DFT results

Crystal & System & Theory & Remark & O 1s binding energy relative to the average for oxygen in the defect-free film [eV] \\
\hline
InGaZnO$_4$ in a low-density amorphous state at 4.75 g/cm³ & O atom (of a hydroxyl; neighbours Zn at 1.90 Å (which has 4 O), In at 2.42 Å (5 O); H at 0.965 Å; 0.97 Å from the defect) at interstitial H (charge -1; as a hydroxyl; nearest metals Zn at 2.5 Å, In at 2.9 Å, Ga at 3.3 Å, Ga at 3.4 Å and Zn at 3.6 Å) & LAK ΔSCF on r²SCAN geometries & a learned potential made the glass; it may ionize in a larger cell; metals trap two of the electrons, and in HSE06 such forms are almost never as stable as charge +1; without the cell's charged background, about 0.2 eV higher per unit of positive charge & 0.45 \\